Computed values

Within r2SCAN + spin-orbit coupling, Zr₅CoPb₃ (space group P6₃/mcm) is found to have a local orbital moment on Pb for spin quantisation along the c axis of 0.004 μ_B and a Pb orbital moment for magnetization along the a axis of 0.006 μ_B.